NaC6 [P6/mmm], (0001) slab | r²SCAN | work function 2.91 eV
AlTi4N3 [P63/mmc], (10-12) surface | PBEsol | work function 3.36 eV
GdReCo [Imma], (101) surface | r²SCAN | work function 2.55 eV
KAu8Ga14 [I4/mmm], (0 0 1) slab | r²SCAN+rVV10 | work function 2.06 eV